At the DFT-HSE06 level, Co2PtMn (space group Pmmm) (remark: not the ground state; doubtful: it includes the strain energy of another functional's geometry) shows a ΔEf of 0.02 eV atom⁻¹.
At the vdW-DF2 level, WSn2PtTe8 (space group P3m1) (remark: doubtful: it includes the strain energy of another functional's geometry) shows a ΔEf of 0.10 eV atom⁻¹.
At the PET-MAD-S 1.6 (machine-learned potential) level, Cu3Mo13 (space group Amm2) shows a ΔEf of 0.18 eV atom⁻¹.
According to DFT-r2SCAN, IrCo6Pt5 (space group Cmmm) has a ΔEf of -0.11 eV atom⁻¹.